r2SCAN+rVV10 predicts that Ge3SbSe6 in P21/m has a density of 5.35 g/cm³.